Computed values

| formula | symmetry | case | lab value | theory | remark | result |
|---|---|---|---|---|---|---|
| GeSi4 | No. 88 | neutral Ge vacancy defect, supercell of 40 atoms | Si0.8Ge0.2 (alloy, amorphous): optical gap 1.62 eV (film, hydrogenated (a-Si1-xGex:H), glow discharge) | hybrid DFT (HSE06) | doubtful: the run may have ended in a false, metastable or unconverged electronic or spin state | computed maximum gap around the Fermi energy 0.519 eV; computed ε(lowest unoccupied) − ε(highest occupied) 0.000 eV |
| Al2In3P3Sb2 | No. 8 | N-for-P substitution (site 3 of 3), site fraction 1/9 | - | r²SCAN+D3(BJ)+SOC | - | computed maximum gap around the Fermi energy 0.336 eV; computed ε(lowest unoccupied) − ε(highest occupied) 0.336 eV |
| thortveitite-type In2Si2O7 | - | - | - | evGW@r²SCAN | - | computed maximum gap around the Fermi energy 5.828 eV; computed ε(lowest unoccupied) − ε(highest occupied) 5.828 eV |
| InSbF6 | No. 12 | Pb-for-In substitution, site fraction 1/4 | - | DFT (r2SCAN) | - | computed maximum gap around the Fermi energy 2.909 eV; computed ε(lowest unoccupied) − ε(highest occupied) 0.000 eV |
| ICl | No. 63 | Se-for-I substitution, site fraction 1/16 | - | HSE06+D3(BJ) | - | computed maximum gap around the Fermi energy 1.612 eV; computed ε(lowest unoccupied) − ε(highest occupied) 1.612 eV; total spin moment m_s of the cell 1 Bohr magnetons; maximum local spin moment 0.542 Bohr magnetons |
| βII-MnLi2SiO4 | - | - | - | DFT (r2SCAN) | - | computed maximum gap around the Fermi energy 2.818 eV; computed ε(lowest unoccupied) − ε(highest occupied) 2.818 eV |
| PrSr2SbO6 | No. 14 | neutral Pr vacancy defect, supercell of 40 atoms | - | hybrid DFT (HSE06) | doubtful | computed maximum gap around the Fermi energy 2.994 eV |
| Cd2HgSe3 | R3 | - | - | DD-PBE0+SOC | - | computed maximum gap around the Fermi energy 0.610 eV; computed ε(lowest unoccupied) − ε(highest occupied) 0.610 eV |